Formula & Symmetry & Case & Functional & Remark & Surface formation energy [J m⁻²] & experiment \\
\hline
Ta2W4Mo & Cm & (010) surface, 4.5 Å film & EAM (force field) & - & 2.35 & - \\
TiCoAl & Cmcm & (110) surface, 10.9 Å film & r2SCAN meta-GGA & - & 2.44 & - \\
Co$_3$Si(010) surface & No. 63 & thickness t = 3.7 Å & DFT-LDA & doubtful: it includes the strain energy of another functional's geometry & 3.56 & - \\
bismuth (Bi) & No. 194 & (10-10) face, thickness t = 9.3 Å & DFT (PBEsol) & - & 0.24 & Bi (phase not stated): mean surface energy 0.501 J/m² (509 to 518 K) \\
Ba$_3$In$_2$Ge$_2$(100) surface & No. 71 & thickness t = 4.5 Å & DFT (PBEsol) & - & 0.65 & - \\
HfW$_2$TiO$_8$(001) surface & No. 71 & thickness t = 6.9 Å & PET-OMat-S (machine-learned potential) & - & 0.85 & - \\
chalcopyrite GaAlAs$_2$(110) surface & - & thickness t = 10.0 Å & r2SCAN meta-GGA & - & 0.80 & - \\
ZrSnO$_4$(001) surface & No. 15 & thickness t = 5.7 Å & HISS & doubtful: it includes the strain energy of another functional's geometry & 1.73 & - \\
MnRh$_2$Ga(110) surface & No. 225 & thickness t = 4.2 Å & HISS & doubtful: it includes the strain energy of another functional's geometry & 1.92 & - \\
In$_2$PSb(110) surface & No. 122 & thickness t = 4.4 Å & HISS & doubtful: it includes the strain energy of another functional's geometry & 0.47 & - \\
GaAlN$_2$(010) surface & No. 33 & thickness t = 12.6 Å & CHGNet 0.3.0 (machine-learned potential) & - & 1.36 & - \\
Au8In & C2/m & (100) surface, 12.9 Å film & HSE06 hybrid DFT & doubtful: it includes the strain energy of another functional's geometry & 0.92 & - \\
NaLiTe(010) surface & No. 62 & thickness t = 9.1 Å & TPSS & doubtful: it includes the strain energy of another functional's geometry & 0.39 & - \\
UNi$_2$(10-10) surface & No. 194 & thickness t = 4.2 Å & SevenNet-0 (machine-learned potential) & - & 1.72 & - \\
Sc$_5$RuPd$_4$(110) surface & No. 123 & thickness t = 9.1 Å & r2SCAN meta-GGA & - & 1.46 & - \\
Fr$_2$SnI$_4$(001) surface & No. 139 & thickness t = 9.6 Å & DFT (PBEsol) & - & 0.07 & - \\
Ti$_5$NbAl$_6$(001) surface & No. 71 & thickness t = 17.8 Å & PET-OMat-S (machine-learned potential) & - & 1.57 & - \\
CsPtF6 & R-3m & (11-20) surface, 8.0 Å film & BLYP & doubtful: it includes the strain energy of another functional's geometry & 0.10 & - \\
In$_2$BiTe(001) surface & No. 63 & thickness t = 6.1 Å & DFT (PBEsol) & - & 0.20 & - \\
CuInSn & P42/mmc & (101) surface, 3.6 Å film & MACE-MPA-0 (machine-learned potential) & - & 0.50 & - \\
BaVAsO6 & P312 & (11-20) surface, 10.0 Å film & SCAN & doubtful: it includes the strain energy of another functional's geometry & 0.44 & - \\
strontium titanate (SrTiO$_3$) & No. 148 & (11-20) face, thickness t = 10.7 Å & rigid-ion Morse (force field) & - & 0.97 & - \\
Pt$_2$ZnSi$_2$(110) surface & No. 12 & thickness t = 12.4 Å & PET-OMat-S (machine-learned potential) & - & 1.18 & - \\
SrTiSn$_3$(11-20) surface & No. 194 & thickness t = 10.4 Å & r2SCAN meta-GGA & - & 0.97 & - \\